First-principles data

DFT (PBEsol) predicts that Mo1 Nb1 W4 (Cmm2) has a calculated energy band gap of 0.00 eV.
r2SCAN meta-GGA gives a neutral Pt-on-Al antisite defect (Pt<sub>Al</sub>) in Al3 Cu2 Pt1 Zr3 (P31m) (27-atom host supercell) a near-Fermi-level density of states (DOS, window half-width ≈ 0.4 eV) of 0.606 states/eV per atom.